| compound | space group | case | theory | remark | result |
|---|---|---|---|---|---|
| InScMn2O6 | P-3m1 | no spin | optB88-vdW | - | density of electronic states g(E) within roughly 0.2 eV on either side of the Fermi level 0.686 states/eV per atom |
| ScBN2 | P-6m2 | - | vdW-DF-C09 | - | density of electronic states g(E) within roughly 0.2 eV on either side of the Fermi level 0.432 states/eV per atom |
| rock-salt InSb | Fm-3m | +0.5% uniaxial strain along [111] | PBE | doubtful: the k-mesh, or the interpolation on it, may be too coarse | density of electronic states g(E) within roughly 0.2 eV on either side of the Fermi level 0.620 states/eV per atom; average electron speed at the Fermi level 9.976 10⁵ m/s |
| B2 NiAl | Pm-3m | - | PBE | - | density of electronic states g(E) within roughly 0.2 eV on either side of the Fermi level 0.402 states/eV per atom; average electron speed at the Fermi level 7.477 10⁵ m/s |
| WP2 | C2/m | +2.4% uniaxial strain along [001] | AM05 | - | density of electronic states g(E) within roughly 0.2 eV on either side of the Fermi level 0.256 states/eV per atom |
| ReSnS2Se2 | P3m1 | - | rev-vdW-DF2 | - | density of electronic states g(E) within roughly 0.2 eV on either side of the Fermi level 0.512 states/eV per atom |
| Cu3Zn2 | R-3m | under biaxial strain of +4.5% in the (0001) plane, other dimensions fixed | PBE | doubtful | density of electronic states g(E) within roughly 0.2 eV on either side of the Fermi level 0.377 states/eV per atom |
| HFeS2 | Cmcm | - | r2SCAN | doubtful | density of electronic states g(E) within roughly 0.2 eV on either side of the Fermi level 0.734 states/eV per atom |
| NbCrSi | P-62m | +1.6% axial strain along [11-20] at fixed cross-section | PBE | - | density of electronic states g(E) within roughly 0.2 eV on either side of the Fermi level 0.557 states/eV per atom; strain-induced change in total energy 3.570 meV/atom; uniaxial stress σ (positive in tension) 5.442 GPa |
| AuAl | Fd-3m | - | PBEsol | - | density of electronic states g(E) within roughly 0.2 eV on either side of the Fermi level 0.528 states/eV per atom; average electron speed at the Fermi level 7.983 10⁵ m/s |
| CuSiSb2 | P4/mmm | at a pressure of 6 GPa | rSCAN | - | density of electronic states g(E) within roughly 0.2 eV on either side of the Fermi level 0.457 states/eV per atom |
| TaNbAsP | Imm2 | at a pressure of 2.5 GPa | PBE | - | density of electronic states g(E) within roughly 0.2 eV on either side of the Fermi level 0.168 states/eV per atom |